moissanite-6H (silicon carbide) (P63mc starting geometry (form 2)) was studied in PET-MAD-S 1.6 (machine-learned potential), where its total energy with respect to the P63mc structure (form 1) equals -1.04 meV per atom.